First-principles data

compound  symmetry  case  method  result
Ga₂AlAs₃  I-4m2  -  GGA-PBE  lowest optical phonon at the zone centre (negative if imaginary) 72.77 cm⁻¹
zinc blende mercury selenide  -  +0.75% biaxial strain in the (001) plane  GGA-PBEsol  energy relative to the unstrained cell 0.312 meV/atom; mean in-plane stress, positive in tension 0.255 GPa
LaMn₂Ge₂C  P4/mmm  -  MACE-MPA-0 (machine-learned potential)  elastic constant C44 54.81 GPa
Li₂NiZrO₄  C2/m  -1.6% uniaxial strain along [010]  PW91  hole mass (harmonic mean over directions) 1.412 m_e; largest spin moment on one atom 1.527 μB; energy relative to the unstrained cell 2.153 meV/atom; uniaxial stress, positive in tension -4.333 GPa